{"compound": "Hf2FeSi (hafnium iron silicide)", "space_group": "Amm2", "method": "TM", "remark": "doubtful: it includes the strain energy of another functional's geometry", "relative energy vs. the Cmcm polymorph [meV atom⁻¹]": 43.07}